DFT results

PBEsol (partly with r²SCAN force constants) + T-matrix run on rock-salt MgO, point defect Gd_{Mg}, net charge +1 e (remark: not checked against measurements; the defect's scattering is probably a little low; a weak resonance can come from the cell's size) finished: resonant phonon-scattering frequency = 3.7 THz
HSE06 on r²SCAN+rVV10 geometries run on Si-substituted HfO2 with the tetragonal P42/nmc structure and an Si cation fraction of 3.12%, no applied stress, one SQS realization with cell contents Hf31SiO64 (remark: not checked against measurements) finished: calculated band gap (counting any defect levels) = 6.31 eV
r²SCAN+rVV10 run on AlMe2(OiPr) adsorbed on hydroxylated monoclinic ZrO2(-111), with 4.5 bridging OH per nm², molecular adsorbate, areal density 0.75 nm⁻² (remark: a bond of the surface opens) finished: net Bader charge on the adsorbate = 0.09 e, vacuum level shift on adsorption = 0.19 eV
rev-vdW-DF2 run on MoOCl4* + B* → MoOCl3* + BCl* on Mo(110) predosed to 23.2 B per nm², supercell area of 1.12 nm² (remark: this method missed its lab check on clean surfaces' barriers; an adsorbed state may be short-lived; the barrier may be too high, as the path starts above the reactants' lowest state; DFT didn't follow the whole path) finished: activation barrier from the separately adsorbed reactants = 1.03 eV
transition-state theory on PBEsol run on individual Rh ad-atom on Rh(111) whose topmost layer has one in four atoms replaced by In (remark: not checked against measurements; the added element's arrangement is assumed) finished: rate per path of hopping in the easiest direction (25 °C) = 4.3 s⁻¹, rate per path of hopping in the easiest direction (100 °C) = 890 s⁻¹, rate per path of hopping in the easiest direction (250 °C) = 390000 s⁻¹, rate per path of hopping in the easiest direction (400 °C) = 1.1e+07 s⁻¹
HSE06 on r²SCAN geometries run on bulk InAs (F-43m) in which 3.12% of the indium sites are occupied by beryllium (impurity density 5.6×10²⁰ cm⁻³), neutral dopants in a periodic supercell, lattice constants fixed at the undoped r2SCAN+rVV10 values, without SOC (remark: not checked against measurements) finished: number of free holes per dopant = 1, calculated band gap of the undoped host = 0.381 eV
HSE06 on r²SCAN geometries run on amorphous multicomponent oxide with In, Ga and Zn cations in a mole ratio of 1:3:6, Zn atom (bonded to 4 O; 3.19 Å from the defect) at interstitial H (charge +1; as a hydroxyl; nearest metals Zn at 2.5 Å, In at 2.5 Å, Zn at 2.8 Å, In at 2.8 Å and Zn at 2.8 Å) (remark: such values missed their lab check; a learned potential made the glass) finished: quadrupole coupling C_Q of ⁶⁷Zn = -15.5 MHz
ωB97M-V//ωB97X-D3(BJ) run on gaseous GaMe(NH2), name: amido(methyl)gallium finished: Ga 4p share of the orbital emptied by vertical ionization = 35 %, Ga 4s share of the orbital emptied by vertical ionization = 30 %, C 2p share of the orbital emptied by vertical ionization = 14 %, H 1s share of the orbital emptied by vertical ionization = 5 %, share of the orbital emptied by vertical ionization that lies outside the free atoms' occupied shells = 7 %, root-mean-square radius of the orbital emptied by vertical ionization = 1.8 Å
r²SCAN+rVV10 run on substrate-free Hf0.5Zr0.5O2 film 6 cation layers thick, cut parallel to the (001) plane of the monoclinic P21/c crystal, Hf and Zr ordered on alternating planes, unpassivated (remark: not checked against measurements; the k-mesh can miss a band edge) finished: electron affinity (from the bulk band edge, face with the higher vacuum level) = 3.41 eV, electron affinity (from the bulk band edge, face with the lower vacuum level) = 3.30 eV
DFT-r2SCAN run on F substituting for O in amorphous HfO2 sandwiched between Pt(111) electrodes, 2.7 Å from the outermost atomic plane of the electrode at interface 1, coordinated by 2 Hf and 1 Pt, 9.9×10¹³ cm⁻² (remark: one site in one model; not checked against measurements) finished: formation energy at the electrode's Fermi level (against F2 molecules and O2 molecules) = -0.90 eV
LAK on r²SCAN geometries run on amorphous In-Zn mixed oxide with a molar In-to-Zn ratio of 1:2, O atom (bonded to 2 In and 2 Zn; 2.58 Å from the defect) at interstitial H (charge -1; as H on metal; nearest metals Zn at 1.6 Å, In at 2.0 Å, Zn at 2.3 Å, Zn at 2.8 Å and In at 3.3 Å) (remark: such values missed their lab check; a learned potential made the glass; usually not the lowest form at this charge) finished: quadrupole coupling C_Q of ¹⁷O = 2.27 MHz
r²SCAN+rVV10 run on free-standing (001) slab of polar orthorhombic (Pca21) HfO2 with 6 cation layers, polar c axis, 1 O replaced by NH per 26 Å² cell on each surface, faces labeled by the as-cut polarization (remark: not checked against measurements; the film left that phase as it relaxed, and what it became depends on the search) finished: excess energy per surface area (mean of both faces, relative to the crystal and free NH3 and H2O at 0 K) = 2.563 J/m², energy relative to the bulk monoclinic (P21/c) phase and free NH3 and H2O at 0 K = 743.2 meV per cation